Computed values

According to PBEsol+DMFT, orthorhombic TiRePd5Cu (space group #71) has a largest long-lived d-shell local moment in the paramagnetic state of 0.563 μ_B, a maximum instantaneous local moment of a d shell of 1.669 μ_B and a quasiparticle mass enhancement 1/Z of 1.183.

According to DFT-LDA, the (11-20) surface of CuAl3 (space group R-3m) (5.6 Å film) has an E_vac − E_F of 4.19 eV.

At the DFT (PBEsol) level, the point defect Ge_Ga (site 6 of 6) in monoclinic Ga6AlP2As5 (space group #8) (1 out of 12) (remark: doubtful) shows a ΔE_sub of 1.30 eV.

According to PET-MAD-S 1.6 (machine-learned potential), tetragonal HfZrTi2N4 (space group #99) has a K_0 of 226 GPa.

According to MS1, the point defect Al_Ga (q = 0) (site 1 of 4) in orthorhombic Ga4Al3As7 (space group #44) (28-atom simulation cell) has a calculated maximum gap around the Fermi energy of 1.532 eV and a calculated energy of the lowest unoccupied state relative to the highest occupied state of 1.532 eV.

According to r2SCAN meta-GGA, tetragonal La3Cu (space group #123) has a density of states N(E) averaged over approximately E_F ± 0.4 eV of 1.337 states/eV per atom.

At the r2SCAN+rVV10 level, the (100) surface of Ge3Si (space group P21/m) (13.7 Å film, hydrogen-capped) shows an electron affinity χ of 3.60 eV.

At the DFT-LDA level, the (010) surface plane of orthorhombic Ca2CdAsBi (space group #36) (8.1 Å thick film) shows a surface energy σ of 0.85 J/m².

At the r2SCAN meta-GGA level, orthorhombic ZrTa2Ge6 (space group #21) shows an atomic volume of 16.6 Å³ per atom.

According to DFT (PBEsol), La2NiCuO6 (space group R-3) has a ΔE_f of -2.19 eV per atom.

According to r2SCAN meta-GGA, the (11-20) surface plane of hexagonal Sc2PAs (space group #194) (5.6 Å thick film) has an electron affinity χ of 4.21 eV.

According to OFR2, the point defect Sb_As (9-fold site) in hexagonal ScRh6As4 (space group #187) (1 out of 12) has a density of states N(E) averaged over approximately E_F ± 0.4 eV of 0.539 states/eV per atom.